According to r2SCAN+rVV10, Pd5As3 (Pm) has an E_f of -0.32 eV per atom.
At the r2SCAN level, Ta5N3 (tantalum nitride) (P21) shows a mean atomic volume of 12.8 Å^3/atom.
According to r2SCAN+U, Cu2ScO4 (copper scandium oxide) (C2/c) has an E_f of -1.84 eV per atom.
At the r2SCAN+rVV10 level, Fe2PdSb6 (iron palladium antimonide) (Pnnm) shows a maximum magnetic moment on an individual atom of 1.45 Bohr magnetons, a magnetization of 0.00 T, an unsigned degree of spin polarisation at E_F of 0.00 % and an energy of the lowest non-ferromagnetic order relative to the ferromagnetic state of -35 meV per magnetic atom.
According to r2SCAN+U+rVV10, Ta2VO7 (tantalum vanadium oxide) (Pnna) has an E_f of -2.91 eV per atom.
At the r2SCAN level, Ti2MnIn intermetallic (P4/mmm) shows a D_calc of 6.89 g/cm^3, an E_compound − E_competing phases of 74 meV/atom, an E_coh of 3.94 eV per atom and a Fermi-level density of states of 0.35 per eV per atom.
At the r2SCAN+rVV10 level, Cu3SiTe (I4/mmm) shows an E_f of 0.03 eV per atom.
At the r2SCAN level, SrNiPd4 (P-6m2) (remark: the magnetic order is undecided) shows a magnetic moment per atom of 0.00 μ_B/atom.
At the r2SCAN level, Pt3Ge5 (platinum germanide) (C2/m) shows a theoretical E_gap of 0.00 eV.
According to PBEsol+DMFT at 600 K with U = 6.6 eV, J = 0.82 eV and a fixed double counting, paramagnetic, CaCoC (calcium cobalt carbide) (P42/mmc) (u: 6.6, j: 0.82, double counting: fixed, bands: pbesol, kelvin: 600) has a DMFT gap in the paramagnetic phase of 0.0 eV, an effective mass enhancement from dynamical mean-field theory of 4.50, a linear specific-heat coefficient γ (DMFT, per f.u.) of 33.7 mJ/(mol K²), a largest persistent on-site moment along one axis in the paramagnetic DMFT solution of 1.00 Bohr magnetons and a largest DMFT instantaneous on-site magnetic moment (z component) of 1.57 Bohr magnetons.
At the r2SCAN level, the (110) surface of Ru3GaGe2 (P4/mmm) shows an E_vac − E_F of 4.77 eV.
At the r2SCAN level, tungsten pentaboride (Pmmn) (spin polarisation off) shows an E_f of -0.19 eV per atom.
According to r2SCAN, Mn6TeO12 (R-3) has an E_f of -1.83 eV per atom.
At the r2SCAN+rVV10 level, La2CoSb3 (lanthanum cobalt antimonide) (Ibca) shows a D_calc of 6.95 g/cm^3, an E_compound − E_competing phases of 88 meV/atom, an E_coh of 4.60 eV per atom and a Fermi-level density of states of 0.33 per eV per atom.
According to PBEsol+DMFT at 600 K with a fixed double counting, paramagnetic, Ni7Cu intermetallic (Fm-3m) (double counting: fixed, bands: pbesol, kelvin: 600) has a DMFT gap in the paramagnetic phase of 0.0 eV, an effective mass enhancement from dynamical mean-field theory of 2.00, a linear specific-heat coefficient γ (DMFT, per f.u.) of 120.3 mJ/(mol K²), a largest persistent on-site moment along one axis in the paramagnetic DMFT solution of 0.30 Bohr magnetons and a largest DMFT instantaneous on-site magnetic moment (z component) of 1.03 Bohr magnetons.
At the r2SCAN level, BaZnGe3 (barium zinc germanide) (Pnma) (temperature: 1200, phases: melt) shows a liquid density at 1200 K from ab initio molecular dynamics of 4.97 g/cm^3, an AIMD mean self-diffusion coefficient of the liquid at 1200 K of 2.7 10⁻⁵ cm²/s and a liquid-phase Fermi-level density of states N(E_F) at 1200 K from first-principles MD of 0.40 per eV and atom.
At the r2SCAN level, MgBe2H6 (magnesium beryllium hydride) (C2/c) shows a G-modulus of 25 GPa and a Young's modulus of 59 GPa.
According to HSE06, Ba3Re2O9 (barium rhenium oxide) (C2) has a mean atomic volume of 14.3 Å^3/atom.
According to r2SCAN, NbGe5 (niobium germanide) (P4/mmm) has a D_calc of 6.66 g/cm^3, an E_compound − E_competing phases of 353 meV/atom, an E_coh of 4.12 eV per atom and a Fermi-level density of states of 0.42 per eV per atom.
According to r2SCAN+U, AuV3O6 (gold vanadium oxide) (Cmc21) (remark: the magnetic order is undecided) has a magnetic moment per atom of 0.31 μ_B/atom.
At the r2SCAN level, BaLaO2 (barium lanthanum oxide) (P-3m1) shows a mean atomic volume of 22.4 Å^3/atom.
At the r2SCAN level, Ba4CuInBi4 intermetallic (Pmmm) shows an E_f of -0.73 eV per atom.
According to r2SCAN+DMFT at 600 K with a fixed double counting, Co6Pd3C (cobalt palladium carbide) (Fmmm) (double counting: fixed, bands: r2scan, kelvin: 600) has a relative DMFT spectral weight of the magnetic ions at the poorer gap edge (taken as 0 for no gap or a gap set by a wide band) of 0.00 %.
At the r2SCAN+U level, TiV2O6 (titanium vanadium oxide) (C2/m) shows an E_f of -2.74 eV per atom.
According to r2SCAN, Nb7C2 (niobium carbide) (P21) has a D_calc of 8.05 g/cm^3, an E_compound − E_competing phases of 37 meV/atom, an E_coh of 7.05 eV per atom and a Fermi-level density of states of 0.69 per eV per atom.
According to r2SCAN+rVV10, CuMgHgAlSe4 (I-4) has an E_f of -0.78 eV per atom.
At the r2SCAN level, MgCuZn3 intermetallic (R-3m) shows an E_f of -0.09 eV per atom.
At the r2SCAN level, VCo2Ni6Si2 (vanadium cobalt nickel silicide) (Immm) shows a D_calc of 7.88 g/cm^3, an E_coh of 4.94 eV per atom and a Fermi-level density of states of 0.554 per eV per atom.
According to r2SCAN, Nb6Mn6Si4BAs (P-62m) has a maximum magnetic moment on an individual atom of 2.81 Bohr magnetons, a magnetization of 0.00 T, an unsigned degree of spin polarisation at E_F of 0.00 % and an energy of the lowest non-ferromagnetic order relative to the ferromagnetic state of -63 meV per magnetic atom.
At the PBEsol level, the (010) surface of MnFe (Pnma) (no spin) shows an E_vac − E_F of 5.11 eV.
At the r2SCAN level, AlB2-type scandium diboride shows an E_f of -0.90 eV per atom. As measured, ScB2 (P6/mmm) has a formation enthalpy of -63.3 kcal/mol (298 K).
At the r2SCAN level, CsTe3I (P2/c) shows an E_f of -0.65 eV per atom.